La4Mn6O19 (space group I23)
functional: HSE06 hybrid DFT
magnitude of the largest Mn magnetic moment within atomic spheres: 2.80 μB
magnitude of the largest O magnetic moment within atomic spheres: 0.42 μB